Calculated properties

(10-11) Co₂Al₃ surface (R-3m), 4.7 Å thick film | DFT (PBEsol) | work function φ 4.17 eV
NbRhCuIn (F-43m), (110) surface, 6.7 Å film | HSE06 hybrid DFT | work function φ 4.42 eV
(10-10) Zr₃RhGa₅ surface (P-62m), 5.7 Å thick film | HISS | work function φ 3.97 eV
(110) TaRh₈ surface (I4/mmm), 11.4 Å thick film | DFT (PBEsol) | work function φ 4.94 eV
Y₅InTe₄, (001) thin film, ca. 9 Å thick, in the ordered crystal's own setting, outermost In sites occupied by Tl | HSE06 hybrid DFT | work function φ 3.11 eV
(11-20) Nb₄AuSiC₂ surface (P-6m2), 7.9 Å thick film | BEEF-vdW | work function φ 4.21 eV
TaNb4 (I4/m), (001) surface, 8.2 Å film | r2SCAN meta-GGA | work function φ 3.56 eV
YPt5Al2 (I4/mmm), (100) surface, 4.1 Å film | optB88-vdW | work function φ 4.53 eV
(001) Y₂GaTe surface (Cmcm), 4.1 Å thick film | DFT-LDA | work function φ 3.21 eV
(101) Ti₃Pd₂ surface (P4/mmm), 8.4 Å thick film | r2SCAN meta-GGA (remark: doubtful) | work function φ 4.01 eV
(100) LaFe₂PN surface (Cmcm), 7.5 Å thick film | SOGGA | work function φ 3.59 eV
La2GaAl2Ge (P-6m2), (11-20) surface, 4.3 Å film | HSE06 hybrid DFT | work function φ 3.52 eV
TaSnSSe3 (Pm), sheet, 2 layers | r²SCAN+D3(BJ) (remark: doubtful) | work function φ 5.28 eV
(0001) RhCu₃Ga₃ surface (P6₃/m), 4.1 Å thick film | HSE06 hybrid DFT | work function φ 4.39 eV
Be2SnSiP4 (I-4), (100) surface, 7.8 Å film | DFT-LDA | work function φ 4.95 eV
(10-10) Bi₂AsTe surface (R-3m), 6.5 Å thick film | v2-sregTM | work function φ 4.37 eV
(11-20) MoRuIrO₆ surface (P3m1), 6.9 Å thick film | DFT (PBEsol) (remark: doubtful) | work function φ 4.73 eV
(100) CaRu₂C₂ surface (I4/mmm), 3.8 Å thick film | TM | work function φ 4.23 eV
(100) BaMg₂AuZn surface (I4mm), 4.5 Å thick film | optB88-vdW | work function φ 2.89 eV
Nb3Al2 (P4/mbm), (100) surface, 13.9 Å film | r²SCAN+SOC | work function φ 4.20 eV
Sc8C2O (C2/m), (110) surface, 11.2 Å film | DFT-LDA | work function φ 3.07 eV
(110) Ni₃Fe surface (P4/mmm), 3.5 Å thick film | PBEsol+SOC | work function φ 4.86 eV
(10-10) Sc₃RhCu₂ surface (P-3m1), 11.8 Å thick film | r2SCAN meta-GGA | work function φ 3.37 eV
Fe2Zr3Si4 (C2/m), (010) surface, 3.9 Å film | DFT (PBEsol) | work function φ 3.75 eV